MnAl, (100) film, about 8 Å thick (on the ordered crystal's own axes) / optB86b-vdW+SOC / work function: 4.78 eV
rhombohedral CoNi2Zn(10-10) surface in R-3m, 5.8-Å-thick slab / PBEsol / work function: 4.71 eV
trigonal Mg4Rh2Ag3 in P-3m1, point defect Ag_Rh (q = 0), supercell of 36 atoms / r2SCAN+rVV10 / electronic density of states near the Fermi level (within about 0.4 eV): 0.299 states/eV per atom
FeF2, (001)-oriented film, thickness ≈ 10 Å / LDA (remark: not the ground state) / total magnetic moment per atom: 1.33 μB/atom
tetragonal Mn3Pt12Sn in P4/mmm, point defect Vac_Pt (q = 0) (site 1 of 5), 32-atom cell, μ_i = μ_i(pure element) / r2SCAN (remark: doubtful: it includes the strain energy of another functional's geometry) / E_f: 1.62 eV
monoclinic CaTiP2O8 in C2/m, point defect P_i (q = 0), supercell of 36 atoms / HSE06 / largest host-atom relaxation distance: 0.583 Å
RbLiCl2 in Cmcm, (100) surface, 10.2 Å film / r2SCAN+D4+SOC (remark: doubtful: it includes the strain energy of another functional's geometry) / surface energy per unit area: 0.31 J m-2
cubic Rb3Bi(110) surface, 9.5-Å-thick slab / HSE06 / calculated smallest direct gap: 0.243 eV